DFT results

Calculations on the (110) surface of ZrZn2Sn in P4/mmm with r2SCAN yield a surface energy of 1.10 J/m².
With r2SCAN, we obtain for orthorhombic CsAu3Ga2 in Pnma, no. 62 a theoretical band gap of 0.00 eV.
Calculations on tetragonal Mg8Hg4CdZn3S16 in I-4m2, no. 119 with r2SCANh yield a net moment of 0.00 μB per atom.
With r2SCAN, we obtain for rhombohedral Ca3Sc4O9 in R3, no. 146 a depth of the self-trapped electron's level of 1.57 eV, an electron self-trapping energy of 0.58 eV and a depth of the level of an electron self-trapped on Sc of 1.57 eV.
With r2SCAN, we obtain for neutral V_{Pd} in cubic Ti3Pd in Pm-3n, no. 223 (palladium chemical potential at its upper limit) a defect formation energy of 4.17 eV.
Calculations on tetragonal HfPt5Si in P4/mmm, no. 123 with r2SCAN yield a density of 17.75 g/cm³, an energy above competing phases of -28 meV/atom, a cohesive energy of 6.67 eV/atom and a states at Fermi level of 0.15 per eV per atom.
With r2SCAN, we obtain for stannite Cu2CdGeSe4 a shear modulus of 25 GPa and a Young's modulus of 66 GPa.
With LDA, we obtain for the (10-10) surface of Sc2MgN in P63/mmc a surface energy of 1.34 J/m².
Calculations on the (11-21) surface of ScMnSi in P-62m with r2SCAN yield an adsorption energy of whole CH4 in r2SCAN of -0.25 eV.
With r2SCAN, we obtain for C6H8N4 in Pna21 an energy of formation of -0.05 eV per atom.
Calculations on a dilute V solute in Co25Ni4 in I-43m with r2SCAN yield a heat of solution of V of -0.49 eV, a heat of solution of V at saturation of 0.15 eV and a change of volume by one atom of V of 1.9 Å³.
With r2SCAN, we obtain for orthorhombic Ti3CrCo2 in Cmmm, no. 65 (nonmagnetic calculation) a volume of 13.1 Å³ per atom.
With r2SCAN, we obtain for rhombohedral Zr2PSe2 in R-3m, no. 166 a theoretical band gap of 0.00 eV.
With optB86b-vdW, we obtain for AlSiTe in R-3m a theoretical least direct gap of 1.22 eV.
Calculations on a (021)-oriented surface of monoclinic Cu2GaTe3 in Cc, no. 9 with r2SCAN yield a surface energy of 0.47 J/m².
Calculations on monoclinic Ti2VO5 in C2/c, no. 15 with r2SCAN, with faces that a learned potential relaxed and DFT didn't yield a formation energy of a 5 nm particle, from slabs that a learned potential relaxed and DFT didn't of -2.978 eV per atom.
With the study of a defect (r2SCAN, along one configuration coordinate), we obtain for Ga on Te's site in alpha-TeO2 in P41212 a width of the defect's emission band at half its height, at 300 K of 0.64 eV and a defect's Huang-Rhys factor of 25.5.
With r2SCAN+U, we obtain for monoclinic SrW2O6 in C2/m, no. 12 (remark: the magnetic order is undecided) a largest atomic moment of 0.45 μB, a magnetisation of 0.18 T and a lead of parallel spins over the best other order of 0.0 meV per magnetic atom.
With HSE06, we obtain for Y2Si3O3N4 in P21 a theoretical least direct gap of 5.12 eV and a theoretical band gap with spin-orbit coupling of 4.62 eV.
Calculations on ScTi5N6 in C2/m with r2SCAN yield a shear modulus of 196 GPa and a Young's modulus of 476 GPa.
As measured, ZnS (phase not stated) has a density of 4 g/cm³. As measured, ZnS (β, F-43m) has a cohesive energy of 3.17 eV per atom (298 K). Calculations on 10H-ZnS in P63mc with r2SCAN yield a density of 4.13 g/cm³, an energy above competing phases of -599 meV/atom and a cohesive energy of 3.19 eV/atom.
With r2SCAN, we obtain for cubic ErZr3Ir2 in Fd-3m, no. 227 a bulk modulus of 115 GPa.
Calculations on CaLaAlO4 in I4mm with G₀W₀@r2SCAN yield a theoretical band gap by G0W0 of 5.44 eV.
Calculations on a (01-12)-oriented surface of trigonal Sc2In4O9 in P-3c1, no. 165 with r2SCAN yield a semilocal electron affinity of 3.18 eV and a semilocal ionisation energy of 6.24 eV.
Calculations on HgZn3Te4 in Pmn21 with HSE06 yield a theoretical band gap of 1.65 eV.
With r2SCAN+rVV10, we obtain for monoclinic Sr3Ga2 in C2/c, no. 15 a density of 4.18 g/cm³, an energy above competing phases of 20 meV/atom, a cohesive energy of 2.77 eV/atom and a states at Fermi level of 0.64 per eV per atom.
Calculations on monoclinic PtSn7W8O32 in C2, no. 5 with r2SCAN yield a density of 7.60 g/cm³, an energy above competing phases of 106 meV/atom and a cohesive energy of 5.76 eV/atom.
With r2SCAN+rVV10, we obtain for 1T-CrTe2 in P-3m1, no. 164 an elongation of the equilibrium shape of 1, a flatness of the equilibrium shape of 2.32, a share of the equilibrium shape on its main form of face of 42 %, a mean surface energy of the equilibrium shape of 0.49 J/m², a formation energy of a 5 nm particle of -0.253 eV per atom and a sphericity of the equilibrium shape of 0.85.
With r2SCAN+rVV10, we obtain for monoclinic ScHf5N4 in C2/m, no. 12 an energy of formation of -1.65 eV per atom.
Calculations on tetragonal Ba2HfTiO6 in P4mm, no. 99 with evGW0 from r2SCAN yield a least direct gap by evGW0 of 4.92 eV.
With DFT (r2SCAN), we obtain for V2SiO5 in Fddd (start: r²SCAN) a band gap of the r2SCAN run from which G0W0 starts of 0.74 eV.
Calculations on Ag2HgSiSe2S2 in C2 with r2SCAN+rVV10 yield an energy of the cheapest swap of two unlike atoms of 0.12 eV.